Calculated properties

We ran r²SCAN+rVV10 on Ga substituting for Si (14-fold site) in TiTaSi4 (space group F222) (1 in 24) and found that its N(E) within ~0.4 eV of EF is 0.250 states/eV per atom.
We ran r2SCAN on an As dopant on a P site (AsP) (site 3 of 3) in Sr₂Cu₆P₅ (space group I4/mmm, #139) (20% As-doped) and found that its N(E) within ~0.4 eV of EF is 0.221 states/eV per atom.
We ran RPBE on PbRuO₃ (space group I4/mcm, #140) and found that its N(E) within ~0.4 eV of EF is 0.614 states/eV per atom, its spin polarization near the Fermi level is -24.54 % and its highest spin moment of any atom is 0.844 Bohr magnetons.
We ran LDA on an Ag dopant on a Rh site (AgRh) in Ti₂Rh (space group I4/mcm, #140) (25% Ag-doped) and found that its N(E) within ~0.4 eV of EF is 1.589 states/eV per atom.
We ran r2SCAN on a neutral As interstitial in GaB6As (space group C2) (32-atom cell) and found that its N(E) within ~0.4 eV of EF is 0.126 states/eV per atom.
When an Au dopant on a Fe site (AuFe) in BaFe₂Al₉ (space group P6/mmm, #191) (25% Au-doped) is calculated with LDA, the N(E) within ~0.4 eV of EF is 0.355 states/eV per atom.
We ran PBEsol on cubic cobalt diselenide and found that its N(E) within ~0.4 eV of EF is 0.662 states/eV per atom, its spin polarization near the Fermi level is 5.78 % and its highest spin moment of any atom is 0.516 Bohr magnetons.
When a Bi dopant on a Sb site (BiSb) (4-fold site) in LaAgSb₂ (space group P4/nmm, #129) (6.25% Bi-doped) is calculated with PBEsol, the N(E) within ~0.4 eV of EF is 0.292 states/eV per atom.
We ran LDA on a two-dimensional structure of copper(II) telluride and found that its N(E) within ~0.4 eV of EF is 0.322 states/eV per atom.
When a S dopant on a N site (SN) (next to 3 In and 3 Ti) in Ti₂InN₃ (space group P3̄m1, #164) (1/12 substitution) is calculated with PBEsol, the N(E) within ~0.4 eV of EF is 0.288 states/eV per atom.
When Mo substituting for Ti (site 1 of 3) in Ti3HfCN3 (space group R3m) (under +4.5% of biaxial strain in the (0001) plane, 1 in 12) is calculated with PBEsol, the N(E) within ~0.4 eV of EF is 0.355 states/eV per atom.
When neutral interstitial O (Oᵢ) in PtSeS (space group P3m1, #156) (supercell size: 36 atoms) is calculated with r²SCAN+D3(BJ), the N(E) within ~0.4 eV of EF is 0.108 states/eV per atom.